Simulation summary

According to HSEsol+SOC, orthorhombic WZrGe (100) [Pnma, no. 62] (14.0 Å film) (remark: doubtful: it includes the strain energy of another functional's geometry) has a surface energy of 3.3 J/m².
At the mBEEF level, the (110) surface of Sr2InSn [Fm-3m] (11.3 Å film) (remark: doubtful: it includes the strain energy of another functional's geometry) shows a surface energy of 0.5 J/m².
According to HSE06, the (101) surface of Pd3ZnIn2 [P4/mmm] (6.0 Å film) (remark: doubtful: it includes the strain energy of another functional's geometry) has a surface energy of 1.3 J/m².
At the rev-vdW-DF2 level, tetragonal MgCa₄ (110) [I4/m, no. 87] (20.3 Å film) (remark: doubtful: it includes the strain energy of another functional's geometry) shows a surface energy of 0.6 J/m².
According to PET-OMAD-S (machine-learned potential), hexagonal In₃ZnAg₃ (0001) [P6₃/mmc, no. 194] (8.9 Å film) has a surface energy of 0.8 J/m².
According to r2SCAN, cubic InCo₄O₈ (001) [F4̄3m, no. 216] (12.2 Å film) (remark: doubtful: the run may have ended in a false, metastable or unconverged electronic or spin state) has a surface energy of 0.9 J/m².
According to PET-OMat-S (machine-learned potential), the (100) surface of BaCaZnBi2 [Cmc21] (4.8 Å film) has a surface energy of 0.5 J/m².
According to r2SCAN, the (100) surface of BaZnGe3 [I4mm] (7.1 Å film) has a surface energy of 0.5 J/m².
According to LDA, monoclinic Zn₂HgSe₃ (010) [Cc, no. 9] (6.2 Å film) (remark: doubtful: it includes the strain energy of another functional's geometry) has a surface energy of 0.5 J/m².
At the r2SCAN+SOC level, orthorhombic Mo₃GeSi₅ (010) [Imm2, no. 44] (19.3 Å film) (remark: doubtful: it includes the strain energy of another functional's geometry) shows a surface energy of 2.9 J/m².
At the BEEF-vdW level, tetragonal MoW₂Nb₃ (110) [P4mm, no. 99] (9.0 Å film) (remark: doubtful: it includes the strain energy of another functional's geometry) shows a surface energy of 2.7 J/m².
At the SevenNet-l3i5 (machine-learned potential) level, the (10-10) surface of ScNi2Sb [P63/mmc] (3.6 Å film) shows a surface energy of 1.7 J/m².
At the r2SCAN level, the (001) surface of IrInO4 [P2/c] (7.9 Å film) shows a surface energy of 1.4 J/m².
According to HSE06, trigonal SnIn₆Au₂ (101̄0) [P3̄m1, no. 164] (4.0 Å film) (remark: doubtful: it includes the strain energy of another functional's geometry) has a surface energy of 0.6 J/m².
At the EAM (force field) level, monoclinic MoW₄Ta (001) [P2₁/m, no. 11] (15.5 Å film) shows a surface energy of 2.6 J/m².
At the rev-vdW-DF2 level, monoclinic Mo₂Ta₆Hf (100) [C2/m, no. 12] (9.8 Å film) (remark: doubtful: it includes the strain energy of another functional's geometry) shows a surface energy of 3.3 J/m².
At the r2SCAN level, tetragonal AlCu₃Ni₄ (100) [I4/mmm, no. 139] (9.0 Å film) shows a surface energy of 2.2 J/m².
At the vdW-DF level, monoclinic La₆GeTe₅ (010) [C2/m, no. 12] (20.2 Å film) (remark: doubtful: it includes the strain energy of another functional's geometry) shows a surface energy of 0.7 J/m².
At the MS-PBEl level, cubic AlAgYLa (110) [F4̄3m, no. 216] (7.8 Å film) (remark: doubtful: it includes the strain energy of another functional's geometry) shows a surface energy of 0.9 J/m².
At the PBEsol+U level, the (110) surface of Ca2V2O7 [C2/m] (11.2 Å film) (remark: doubtful: it includes the strain energy of another functional's geometry) shows a surface energy of 0.6 J/m².
According to HSE03, orthorhombic SnCu₅ (100) [Cmmm, no. 65] (3.8 Å film) (remark: doubtful: it includes the strain energy of another functional's geometry) has a surface energy of 1.1 J/m².
At the r2SCAN level, rutile vanadium dioxide (101) [P4₂/mnm, no. 136] (7.2 Å film) shows a surface energy of 1.1 J/m².
At the HSE06 level, tetragonal AlInPd₂ (110) [P4/mmm, no. 123] (8.6 Å film) (remark: doubtful: it includes the strain energy of another functional's geometry) shows a surface energy of 1.1 J/m².
According to rev-vdW-DF2, the (110) surface of SrHN [I4mm] (13.2 Å film) (remark: doubtful: it includes the strain energy of another functional's geometry) has a surface energy of 0.3 J/m².
According to optB88-vdW, tetragonal Pd₂Ti (001) [I4/mmm, no. 139] (17.2 Å film) (remark: doubtful: it includes the strain energy of another functional's geometry) has a surface energy of 1.8 J/m².
At the PET-OMat-S (machine-learned potential) level, the (11-20) surface of Rh2Zn4GeSi [P-6m2] (4.1 Å film) shows a surface energy of 1.1 J/m².
At the EAM (force field) level, the (101) surface of Fe3Co2Pd [P4/mmm] (10.4 Å film) shows a surface energy of 1.9 J/m².
According to HSE06, the (11-20) surface of Y2NiZnO6 [R-3] (5.4 Å film) has a surface energy of 1.1 J/m².
At the HISS level, trigonal Sc₃Sb₂S (112̄0) [P3̄m1, no. 164] (3.9 Å film) (remark: doubtful: it includes the strain energy of another functional's geometry) shows a surface energy of 0.9 J/m².
At the HSE06 level, hexagonal Sn₃Co₂RuSc₃ (101̄0) [P6̄2m, no. 189] (12.8 Å film) (remark: doubtful: it includes the strain energy of another functional's geometry) shows a surface energy of 1.4 J/m².
According to r2SCAN, monoclinic AuK₅Cl₄ (010) [C2/m, no. 12] (4.4 Å film) has a surface energy of 0.3 J/m².
At the vdW-DF2 level, tetragonal Ni₂CoMoSi₅ (100) [I4̄m2, no. 119] (7.5 Å film) (remark: doubtful: it includes the strain energy of another functional's geometry) shows a surface energy of 1.1 J/m².